DFT results

HSE06 gives monoclinic indium gallium telluride InGaTe3 (space group No. 9) a theoretical minimum direct energy gap of 1.41 eV and a theoretical E_g (with SOC) of 1.20 eV.